First-principles data

Q: What does r²SCAN+rVV10 with HSE06 band edges give for YbPd(110)/AlF3(10-14) (remark: this method failed a lab check: a barrier's change between two metals on one substrate)?
A: The electron injection barrier is 3.47 eV and the hole injection barrier is 7.28 eV.

Q: What does r²SCAN+rVV10 give for ZrTe(10-10)/TiC(100)?
A: The work of separation is 0.426 J m-2, the minimum interfacial distance is 3.12 Å and the V_CPD is 0.00561 eV.

Q: What does r²SCAN+rVV10 give for TiB(101)/SrN2O6(100) (remark: this method failed a lab check: work of separation)?
A: The work of separation is 6.31 J m-2.

Task: estimate the r2SCAN result for Nb3Mo5 [P4/mmm, #123].
Answer: mass density 9.58 g/cm^3, energy relative to competing phases -2 meV per atom, cohesive energy (E_coh) 6.04 eV atom⁻¹ and Fermi-level density of states 0.45 per eV per atom

Q: What does r²SCAN+rVV10 give for HfGe2(010)/HfS2(0001)?
A: The minimum interfacial distance is 2.49 Å and the interface dipole Δ is -1.32 eV.

Task: estimate the r²SCAN+rVV10 result for Tl2O(0001)/Ba4Ta2O9(0001).
Answer: work of separation 0.226 J m-2, minimum interfacial distance 3.59 Å and interface dipole Δ 0.493 eV

Q: What does r²SCAN+rVV10 give for Bi2Se3(0001)/CsS(101)?
A: The work of separation is 0.246 J m-2, the minimum interfacial distance is 3.63 Å and the interface dipole Δ is 2.01 eV.

Q: What does r²SCAN+rVV10 give for P63/mmc MoS2(0001) on Fm-3m Be2C(111)?
A: The work of separation is 0.833 J m-2, the minimum interfacial distance is 2.25 Å and the interface dipole Δ is 1.04 eV.

Task: estimate the r²SCAN+rVV10 result for BaSb2O6(11-20)/TiO2(100) (P4_2/mnm).
Answer: work of separation 0.995 J m-2, minimum interfacial distance 1.95 Å and interface dipole Δ -1.27 eV

Task: estimate the r²SCAN+rVV10 result for P63/mmc Cr2AlC(0001) on I-42m Cu2CdSiTe4(110).
Answer: minimum interfacial distance 2.51 Å and interface dipole Δ 0.0708 eV

Task: estimate the r2SCAN result for the (001) face of ordered Mn3Ge0.5Si0.5 [P4/mmm, #123].
Answer: E_surf 1.78 J m-2

Q: What does r²SCAN+rVV10 with HSE06 band edges give for HoHg(110)/GaF3(01-12) (remark: this method failed a lab check: a barrier's change between two metals on one substrate; 4f levels left out)?
A: The electron injection barrier is 1.82 eV and the hole injection barrier is 5.94 eV.